{"compound": "Pd₆As₂P", "space_group": "No. 189", "system": "(112̄1) face", "method": "RPBE", "DFT-RPBE adsorption energy E_ads of C [eV]": 3.34, "RPBE-calculated adsorption energy E_ads for CH₃ [eV]": 0.79, "RPBE-calculated ΔE_ads(C) − ΔE_ads(CH₃) [eV]": 2.55}
{"compound": "C impurity in Al₂₃Ga₂₂B₃N₄₈", "method": "VASP (PBEsol, Makov-Payne)", "ε(+/−) depth [eV]": -0.154, "effective correlation energy U [eV]": 0.407}
{"compound": "WS2 with 30% WSe2, doped with 10^19 cm⁻³ Ta, grown at 900 °C with anion share 0", "method": "VASP (PBEsol with hybrid band edges)", "remark": "in holes, at the solubility limit", "log10 of the doping limit in cm⁻³": 20.14}
{"compound": "Ti₂AlNaO₆", "space_group": "No. 147", "method": "DFT-r2SCAN", "magnetic moment per atom [μ_B/atom]": 0.00}
{"compound": "Si knocked out of Si at −2.5% strain", "method": "Our DFT code (PBE, frozen lattice)", "atomic displacement threshold energy (E_d) [eV]": 8.69, "recombination barrier [eV]": 0.816}
{"compound": "CaGaSiH", "space_group": "P3m1", "method": "DFT-HSE06", "calculated E_g [eV]": 0.73}
{"compound": "tellurium–aluminum defect in 2-micron-thick silicon with a doping level of 1.2e15/cm³", "method": "PBE plus HSE06's difference at one k-point, with HSE06 band edges", "first defect level relative to the VBM [eV]": 0.984, "trap depth E_c − E_t of the last level [eV]": 0.171}
{"compound": "LuNiAs", "space_group": "F-43m", "method": "DFT-r2SCAN", "mass density [g/cm^3]": 9.70, "cohesive energy (E_coh) [eV per atom]": 4.97}
{"compound": "NbGeSb", "space_group": "P4/nmm", "system": "(001) surface", "method": "DFT-r2SCAN", "E_surf [J m⁻²]": 0.94}
{"compound": "In₅CoGd", "space_group": "No. 123", "method": "DFT-r2SCAN", "mass density [g/cm^3]": 8.45, "signed distance to the hull of all other phases (positive above) [meV per atom]": 2, "cohesive energy (E_coh) [eV per atom]": 3.27, "electronic DOS g(E_F) [per eV per atom]": 0.33}
{"compound": "YPtZn", "space_group": "Pnma", "method": "DFT-r2SCAN", "magnetic moment per atom [μ_B/atom]": 0.00}
{"compound": "AlNaS₂", "space_group": "No. 122", "method": "r2SCAN+rVV10", "calculated minimum vertical gap between the valence and conduction bands [eV]": 4.31}